{"compound": "La3CO2", "space_group": "Fddd", "method": "r2SCAN", "unscreened plasma energy of free electrons [eV]": 3.94, "least unscreened plasma energy over polarisations [eV]": 3.70, "lowest plasmon [eV]": 11.84, "sunlight absorbed by an opaque piece [%]": 61, "daylight through a 10 nm film [%]": 66, "width of hyperbolic range [eV]": 0.00}
{"compound": "Pd5AuGe", "space_group": "P4/mmm", "method": "r2SCAN", "unscreened plasma energy of free electrons [eV]": 5.53, "least unscreened plasma energy over polarisations [eV]": 4.83, "plasmonic quality −ε1/ε2 at 633 nm": 0.45, "sunlight absorbed by an opaque piece [%]": 36, "daylight through a 10 nm film [%]": 30, "width of hyperbolic range [eV]": 0.00}
{"compound": "monoclinic Au3Ra4", "space_group": "C2/m", "method": "r2SCAN", "unscreened plasma energy of free electrons [eV]": 2.53, "least unscreened plasma energy over polarisations [eV]": 2.22, "lowest plasmon [eV]": 3.17, "width of clear window above plasmon [eV]": 0.00, "plasmonic quality −ε1/ε2 at 633 nm": 0.78, "sunlight absorbed by an opaque piece [%]": 43}
{"compound": "Sc4GeCSb", "space_group": "Cmcm", "method": "r2SCAN", "unscreened plasma energy of free electrons [eV]": 2.19, "least unscreened plasma energy over polarisations [eV]": 2.10, "lowest plasmon [eV]": 15.70, "sunlight absorbed by an opaque piece [%]": 56, "daylight through a 10 nm film [%]": 30, "width of hyperbolic range [eV]": 0.00}
{"compound": "orthorhombic Zn2Cu6Pd", "space_group": "Immm", "method": "r2SCAN", "unscreened plasma energy of free electrons [eV]": 7.33, "least unscreened plasma energy over polarisations [eV]": 6.97, "lowest plasmon [eV]": 10.33, "plasmonic quality −ε1/ε2 at 633 nm": 1.3, "sunlight absorbed by an opaque piece [%]": 22, "daylight through a 10 nm film [%]": 33}
{"compound": "orthorhombic Zn3Ir2Sr", "space_group": "Cmcm", "method": "r2SCAN", "unscreened plasma energy of free electrons [eV]": 3.35, "least unscreened plasma energy over polarisations [eV]": 2.27, "lowest plasmon [eV]": 12.72, "plasmonic quality −ε1/ε2 at 633 nm": 0.05, "sunlight absorbed by an opaque piece [%]": 43, "daylight through a 10 nm film [%]": 34}
{"compound": "tetragonal Zn2NiTi3", "space_group": "P4/mmm", "method": "r2SCAN", "unscreened plasma energy of free electrons [eV]": 2.82, "least unscreened plasma energy over polarisations [eV]": 1.53, "lowest plasmon [eV]": 14.82, "sunlight absorbed by an opaque piece [%]": 46, "daylight through a 10 nm film [%]": 26, "width of hyperbolic range [eV]": 0.00}
{"compound": "orthorhombic AuZrGe", "space_group": "Pnma", "method": "r2SCAN", "unscreened plasma energy of free electrons [eV]": 2.95, "least unscreened plasma energy over polarisations [eV]": 2.53, "lowest plasmon [eV]": 16.56, "sunlight absorbed by an opaque piece [%]": 48, "daylight through a 10 nm film [%]": 21, "width of hyperbolic range [eV]": 0.00}
{"compound": "orthorhombic Ni9La3Si2", "space_group": "Immm", "method": "r2SCAN", "unscreened plasma energy of free electrons [eV]": 2.89, "least unscreened plasma energy over polarisations [eV]": 1.80, "lowest plasmon [eV]": 12.60, "plasmonic quality −ε1/ε2 at 633 nm": 0.13, "sunlight absorbed by an opaque piece [%]": 40, "daylight through a 10 nm film [%]": 23}
{"compound": "monoclinic Zr2Sc3", "space_group": "C2/c", "method": "r2SCAN", "unscreened plasma energy of free electrons [eV]": 2.23, "least unscreened plasma energy over polarisations [eV]": 2.10, "lowest plasmon [eV]": 8.33, "sunlight absorbed by an opaque piece [%]": 42, "daylight through a 10 nm film [%]": 20, "width of hyperbolic range [eV]": 0.00}
{"compound": "CaCuAg", "space_group": "P21/c", "method": "r2SCAN", "unscreened plasma energy of free electrons [eV]": 4.45, "least unscreened plasma energy over polarisations [eV]": 3.97, "lowest plasmon [eV]": 8.52, "plasmonic quality −ε1/ε2 at 633 nm": 1.0, "sunlight absorbed by an opaque piece [%]": 30, "daylight through a 10 nm film [%]": 41}
{"compound": "tetragonal Sn2AlPd9", "space_group": "P4/mmm", "method": "r2SCAN", "unscreened plasma energy of free electrons [eV]": 3.51, "least unscreened plasma energy over polarisations [eV]": 3.36, "plasmonic quality −ε1/ε2 at 633 nm": 0.17, "sunlight absorbed by an opaque piece [%]": 37, "daylight through a 10 nm film [%]": 15, "width of hyperbolic range [eV]": 0.00}
{"compound": "monoclinic ScCu2Se3", "space_group": "C2/m", "method": "r2SCAN", "unscreened plasma energy of free electrons [eV]": 2.25, "least unscreened plasma energy over polarisations [eV]": 1.56, "lowest plasmon [eV]": 17.48, "sunlight absorbed by an opaque piece [%]": 68, "daylight through a 10 nm film [%]": 59, "width of hyperbolic range [eV]": 0.00}
{"compound": "orthorhombic AuLa3N", "space_group": "Ima2", "method": "r2SCAN+rVV10", "unscreened plasma energy of free electrons [eV]": 3.03, "least unscreened plasma energy over polarisations [eV]": 2.90, "lowest plasmon [eV]": 11.62, "plasmonic quality −ε1/ε2 at 633 nm": 0.11, "sunlight absorbed by an opaque piece [%]": 47, "daylight through a 10 nm film [%]": 35}
{"compound": "orthorhombic Rh2TiZr", "space_group": "Cmcm", "method": "r2SCAN", "unscreened plasma energy of free electrons [eV]": 3.36, "least unscreened plasma energy over polarisations [eV]": 1.95, "lowest plasmon [eV]": 11.79, "sunlight absorbed by an opaque piece [%]": 45, "daylight through a 10 nm film [%]": 23, "width of hyperbolic range [eV]": 0.00}
{"compound": "orthorhombic Ga4Pd2CaSr", "space_group": "Amm2", "method": "r2SCAN", "unscreened plasma energy of free electrons [eV]": 4.81, "least unscreened plasma energy over polarisations [eV]": 4.15, "lowest plasmon [eV]": 12.68, "plasmonic quality −ε1/ε2 at 633 nm": 0.50, "sunlight absorbed by an opaque piece [%]": 37, "daylight through a 10 nm film [%]": 36}